stishovite-type BeF2
functional: DFT (PBE)
remark: doubtful: it includes the strain energy of another functional's geometry
energy relative to the P3121 structure: 314.4 meV/atom